Simulation summary

Ba2LuNbO6 (I4/m) by r²SCAN → magnetic moment 0.00 μB/atom